First-principles data

With r²SCAN, we obtain for Hf3Al2B4 (space group R32) (+1.6% uniaxial strain along [1-100]) a density of states within about 0.2 eV of the Fermi level of 0.124 states/eV per atom, an energy relative to the unstrained cell of 2.904 meV/atom and a uniaxial stress, positive in tension of 4.613 GPa.
Calculations on AuCd5 (space group P-62m) (on the lattice of AuAg5) with AM05 yield a density of states within about 0.2 eV of the Fermi level of 0.235 states/eV per atom.